DFT results

[HSE06] NpBr2Cl2 (Cmmm): calculated E_g = 2.61 eV